First-principles data

r²SCAN run on amorphous Ga2O3 (a-Ga2O3), O atom (bonded to 3 Ga; 3.82 Å from the defect) at interstitial H (charge +1; as a hydroxyl; nearest metals Ga at 2.4 Å, Ga at 2.5 Å, Ga at 3.0 Å, Ga at 3.1 Å and Ga at 3.2 Å) (remark: such values missed their lab check; a learned potential made the glass) finished: ¹⁷O quadrupole coupling C_Q (eQV_zz/h) = 6.38 MHz, quadrupole asymmetry parameter η = 0.56